DFT results

Formula	Case	Method	Remark	Result
gas-phase dissociative electron attachment e⁻ + SiEt(NMe2) → SiEt⁻ + NMe2	-	CCSD(T)//ωB97X-D3(BJ)	not checked against measurements	0 K thermochemical threshold energy 3.16 eV
β-gallium oxide	Pd interstitial, at the global minimum of its migration energy profile	PBEsol	not checked against measurements	lowest eigenvalue of the elastic dipole tensor in charge state 0 (positive for lattice expansion) 13.1 eV; intermediate eigenvalue of the elastic dipole tensor in charge state 0 (positive for lattice expansion) 19.9 eV; P_1 in the 0 charge state (elastic dipole principal values ordered P_1 ≥ P_2 ≥ P_3, positive for dilatation of the crystal) 21.8 eV
a-Si3N4 surface bearing 4.3 NH2 groups and 4.3 NH groups per nm²	reaction Mo(CO)6 → MoC6O6(NH2)* (in which the surface's Si-N bond parts, with what it took from the surface in brackets) at a full inhibitor layer of 2,2,6,6-tetramethyl-3,5-heptanedione (enol) (bound by Hthd + NH2* → C11H19O2* + NH3; 1.7 per nm²), less one molecule per cell,, supercell area 1.16 nm², p_gas = 10 Pa	transition-state theory on rev-vdW-DF2//r²SCAN+rVV10	not checked against measurements; its edge-sharing tetrahedra may be unusually reactive; one patch of a glass that a learned potential made; the product can fall back, so it assumes a further step that takes 1 s; the reference layer relaxed to a lower form; the slab has a lower form; with estimated vibrations	log10 of the net turnover frequency in s⁻¹ at 150 °C, neglecting competing reactions -12.7; log10 of the net turnover frequency in s⁻¹ at 250 °C, neglecting competing reactions -10.6; log10 of the net turnover frequency in s⁻¹ at 350 °C, neglecting competing reactions -10.7
a free-standing (0001) film of 5 cation layers cut from α (corundum, R-3c) Al2O3	indexed on a 4.8 × 4.8 × 13.0 Å cell, bare	r²SCAN+rVV10	not checked against measurements	average bond length d_avg of surface O coordinated to 3 metal atoms 1.79 angstrom; avg. Bader charge of surface O (CN = 3) -1.65 e
the gas-phase dissociative ionization e⁻ + AsFCl2 → AsCl2⁺ + F + 2 e⁻	-	PBE0-D3(BJ)//ωB97X-D3(BJ)	not checked against measurements	0 K thermochemical threshold energy 13.05 eV
single Mo adatom on 1.5% biaxially tensile-strained Ta(110)	-	PBEsol	the same calculation in r2SCAN+rVV10 missed its lab check on metal adatoms	adsorption energy relative to the free atom (negative = bound) -5.926 eV
a-InGaZnO4 (low density, 4.75 g/cc)	O atom (bonded to 1 In and 3 Zn; 3.35 Å from the defect) at interstitial H (charge +1; as a hydroxyl; nearest metals Zn at 2.5 Å, In at 2.6 Å, Zn at 2.6 Å, In at 2.8 Å and In at 3.0 Å)	r2SCAN	not checked against measurements; a learned potential made the glass; without the cell's charged background, about 0.2 eV higher per unit of positive charge; with the core hole its sign may differ	O 1s XPS binding energy shift (initial-state approximation) referenced to the mean of all O sites in the defect-free film 0.95 eV; initial-state O 1s core-level shift (CLS) from the same atom's binding energy in the pristine structure 0.19 eV
reaction CH4* → CH3* + H* on Al-terminated θ-CuAl2(001) precovered with 4.1 CH3 per nm²	periodic surface cell of 1.46 square nanometres	r²SCAN+rVV10//rev-vdW-DF2	the same calculation in rev-vdW-DF2 missed its lab check on clean surfaces' barriers; the surface itself rearranges	barrier height from the adsorbed reactant to the transition state 1.71 eV; E_TS − E(separately adsorbed products) 1.58 eV; apparent activation barrier, referenced to the gas-phase reactant 1.27 eV; ΔE_TS relative to the clean surface (gas-phase reference for both) 0.01 eV